PBEsol run on Cl replacing Ni at the Σ11 (113)[1-10] STGB in fluorite-structure NiSi2, one segregated atom for every 0.72 nm² of boundary (remark: not checked against measurements; the solute relaxes over 1 Å off that site) finished: segregation energy from a substitutional site in bulk NiSi2 (negative if bound) (most stable site) = -2.37 eV